{"compound": "Si-terminated PtSi(011) slab (axes b < a < c) carrying adsorbed NH₃", "method": "detailed balance with unit sticking on RPBE//rev-vdW-DF2", "remark": "the same calculation in rev-vdW-DF2 missed its lab check on binding energies", "log₁₀ of the desorption rate coefficient in s⁻¹ at 200 °C": 8.5, "log₁₀ of the desorption rate coefficient in s⁻¹ at 300 °C": 9.7, "log₁₀ of the desorption rate coefficient in s⁻¹ at 400 °C": 10.6}
{"compound": "AlClF₂ on Al/Rh-terminated RhAl(110)", "method": "detailed balance with unit sticking on RPBE//rev-vdW-DF2", "remark": "the same calculation in rev-vdW-DF2 missed its lab check on binding energies; some starts fell apart, so it may be short-lived", "log₁₀ of the desorption rate coefficient in s⁻¹ at 200 °C": 5.1, "log₁₀ of the desorption rate coefficient in s⁻¹ at 300 °C": 7.1, "log₁₀ of the desorption rate coefficient in s⁻¹ at 400 °C": 8.5}
{"compound": "Zn(C₂H₅)F adsorbed on the Mo (110) facet", "method": "detailed balance with unit sticking on rev-vdW-DF2", "remark": "this method missed its lab check on binding energies; some starts fell apart, so it may be short-lived", "log₁₀ of the desorption rate coefficient in s⁻¹ at 200 °C": -2.1, "log₁₀ of the desorption rate coefficient in s⁻¹ at 300 °C": 1.2, "log₁₀ of the desorption rate coefficient in s⁻¹ at 400 °C": 3.6}
{"compound": "Hacac adsorbed on Si-terminated CoSi2(111)", "system": "Hacac: acetylacetone (enol)", "method": "detailed balance with unit sticking on optB88-vdW//rev-vdW-DF2", "remark": "the same calculation in rev-vdW-DF2 missed its lab check on binding energies", "log₁₀ of the desorption rate coefficient in s⁻¹ at 200 °C": 10.4, "log₁₀ of the desorption rate coefficient in s⁻¹ at 300 °C": 11.9, "log₁₀ of the desorption rate coefficient in s⁻¹ at 400 °C": 12.9}
{"compound": "N₂ adsorbed on the Pt (111) facet", "method": "detailed balance with unit sticking on rev-vdW-DF2", "remark": "this method missed its lab check on binding energies", "log₁₀ of the desorption rate coefficient in s⁻¹ at 200 °C": 12.4, "log₁₀ of the desorption rate coefficient in s⁻¹ at 300 °C": 12.8, "log₁₀ of the desorption rate coefficient in s⁻¹ at 400 °C": 13.1}
{"compound": "CH₂CO adsorbed on the Ru (0001) facet", "method": "detailed balance with unit sticking on r²SCAN+rVV10//rev-vdW-DF2", "remark": "the same calculation in rev-vdW-DF2 missed its lab check on binding energies", "log₁₀ of the desorption rate coefficient in s⁻¹ at 200 °C": -6.6, "log₁₀ of the desorption rate coefficient in s⁻¹ at 300 °C": -2.4, "log₁₀ of the desorption rate coefficient in s⁻¹ at 400 °C": 0.5}
{"compound": "SiH3N(CH3)2 adsorbed on Ni-terminated δ-Ni2Si(100) (axes b < a < c)", "method": "detailed balance with unit sticking on optB88-vdW//rev-vdW-DF2", "remark": "the same calculation in rev-vdW-DF2 missed its lab check on binding energies; some starts fell apart, so it may be short-lived", "log₁₀ of the desorption rate coefficient in s⁻¹ at 200 °C": -3.6, "log₁₀ of the desorption rate coefficient in s⁻¹ at 300 °C": 0.3, "log₁₀ of the desorption rate coefficient in s⁻¹ at 400 °C": 3.0}
{"compound": "HCHO* on tetragonal MoSi₂(110) (Mo/Si termination)", "method": "detailed balance with unit sticking on rev-vdW-DF2", "remark": "this method missed its lab check on binding energies", "log₁₀ of the desorption rate coefficient in s⁻¹ at 200 °C": -2.2, "log₁₀ of the desorption rate coefficient in s⁻¹ at 300 °C": 1.2, "log₁₀ of the desorption rate coefficient in s⁻¹ at 400 °C": 3.6}